DFT results

[r2SCAN] Ca2Cu4GeSb3 (No. 115): electrons per atom (filled shells, Sb 5s) = 1.7, band centre from the Fermi level (filled shells, Sb 5s) = -9.86 eV, electrons per atom (filled shells, Sb 5p) = 4.2, band centre from the Fermi level (filled shells, Sb 5p) = -3.29 eV
[r2SCAN+rVV10] Rb3Nd2AcS6 (No. 12) (remark: 4f levels left out): theoretical band gap = 2.74 eV
[r2SCAN] SrLa2SnO6 (No. 146): bulk over shear modulus = 2.30, longitudinal sound speed = 5.22 km/s, transverse sound speed = 2.74 km/s, mean sound speed = 3.06 km/s, Debye temperature = 364 K, minimum lattice thermal conductivity = 0.95 W/(m K)
[r2SCAN] BaNpNbO6 (No. 163): hole mass (in the ab plane) = 5.4 m_e
[r2SCAN+rVV10] Cs2Li2ZrTe4 (No. 21): mean electron effective mass = 1.30 electron masses
[r2SCAN+U] Sr2MnRuO6 (No. 87): elastic constant (C16) = 10.1 GPa
[HSE06] Pb3MgCl8 (No. 166): theoretical band gap = 4.18 eV
[r2SCAN] SrRuIrSi2 (I-4m2): resistivity times mean free path along worst axis = 21.1 ×10⁻¹⁶ Ω m²